DFT results

formula & space group & method & result \\
\hline
Pd$_5$Si & C2/m & DFT (r2SCAN) & real permittivity ε′ at 633 nm -11; imaginary part of the relative permittivity at 633 nm 20 \\
Rb6(AsF6)F6 & R-3 & DFT (r2SCAN) & 4p orbital population per Rb atom (occupied states) 6.0; Rb 4p-band center vs. E$_F$ (occupied states) -7.35 eV; 4s orbital population per As atom (occupied states) 0.6; As 4s-band center vs. E$_F$ (occupied states) -10.49 eV; 4p orbital population per As atom (occupied states) 0.9; As 4p-band center vs. E$_F$ (occupied states) -6.58 eV \\
MgO & Ibam & DFT (r2SCAN) & hole effective mass along c 0.56 m₀; hole eff. mass (b direction) 2.1 m₀; m$_h$* along a 2.4 m₀ \\
RuV$_3$S$_6$ & P6$_3$22 & DFT (r2SCAN) & d ln M/d ln V 8.69; B 79.5 GPa \\
TiV$_2$W & Fm-3m & DFT (r2SCAN) & unscreened intraband plasma energy 5.71 eV; lowest plasmon energy ħω_pl 10.46 eV; opaque-surface solar absorptance α$_{sol}$ 41 %; visible light transmission (VLT) through a 10 nm film 22 %; mean ε2 over 800–2500 nm (interband only, no Drude term) 31 \\
Sr$_2$Pt$_4$ZnSi$_3$ & P-4m2 & DFT (r2SCAN) & reflectivity for light of wavelength 450 nm 53 %; reflectivity for light of wavelength 550 nm 53 %; reflectivity for light of wavelength 633 nm 58 %; reflectivity for light of wavelength 650 nm 59 % \\
CuNiCo$_4$S$_8$ & F-43m & DFT (r2SCAN) & NN Ni–S separation 2.19 angstrom; NN Co–S separation 2.23 angstrom; NN Cu–S separation 2.23 angstrom \\
C$_4$H$_8$CuN$_2$O$_6$ & P2$_1$/c & r2SCAN+U+rVV10 & absolute value of eQV_zz/h at the copper nucleus 108 MHz; highest Cu NQR frequency 54.2 MHz \\